{"formula": "gas-phase dissociative electron attachment e⁻ + Ge(SiMe3)Cl3 → GeCl3⁻ + SiMe3", "xc": "r2SCAN-D4//ωB97X-D3(BJ)", "remark": "not checked against measurements", "reaction threshold energy from thermochemistry at 0 K [eV]": -0.53}
{"formula": "dissociative ionization of gaseous Mo(C₆H₆) to Mo + C₆H₆⁺ + 2 e⁻ by electron impact", "xc": "B2GP-PLYP-D3(BJ)//ωB97X-D3(BJ)", "remark": "not checked against measurements", "reaction threshold energy from thermochemistry at 0 K [eV]": 10.69}